GGA-PBE predicts that the (100) facet of orthorhombic Ag<sub>3</sub>Cl<sub>2</sub>Br in Immm (thickness t = 6.0 Å) has a mean NN distance of 2.745 Å, a slab thickness between the outermost nuclei of 4.174 Å and a closest atom–atom distance of 2.680 Å.
GGA-PBE gives the (110) surface of Sc3In2N5 in I4/mmm (4.6 Å film) a mean NN distance of 2.186 Å, a slab thickness between the outermost nuclei of 2.405 Å and a closest atom–atom distance of 2.104 Å.
GGA-PBEsol gives a slab model of the (010) surface of BaSnS<sub>2</sub> (approximately 12 Å thick, with Sr on the outermost Ba sites) a mean NN distance of 2.666 Å, a thickness between the outermost atoms of 8.976 Å and a shortest interatomic distance between a substituted site and the remainder of the film of 2.843 Å.
GGA-PBEsol gives the (100) facet of tetragonal Al<sub>3</sub>Sn in I4/mmm (thickness t = 4.3 Å) a mean NN distance of 2.877 Å, a slab thickness between the outermost nuclei of 3.034 Å and a closest atom–atom distance of 2.793 Å.